{"formula": "In6P5As", "sg": "C222", "case": "neutral H interstitial, 24-atom cell", "xc": "GGA-PBE", "computed largest gap near EF [eV]": 0.307, "computed electronic gap between occupied and empty levels [eV]": 0.000}